Calculated properties

trigonal V2W7 (P-3m1) / PET-OMat-S (machine-learned potential) / E_f: -0.1 eV per atom